{"formula": "Ca3CoIrO6", "sg": "R-3c", "xc": "r2SCAN", "shear modulus [GPa]": 46, "Young's modulus of elasticity [GPa]": 124}
{"formula": "Nb2Te", "sg": "P4/nmm", "xc": "r2SCAN", "signed spin polarisation of the current (majority +, minority −) [%]": 0.00, "smallest principal plasma frequency [eV]": 1.81, "plasma frequency maximized over polarization directions [eV]": 2.74, "bulk resistivity times mean free path, ρ_0λ [10⁻¹⁶ Ω m²]": 24.5, "resistivity × electron MFP, best axis [10⁻¹⁶ Ω m²]": 21.7, "ρ_0λ along the worst transport axis [10⁻¹⁶ Ω m²]": 33.0}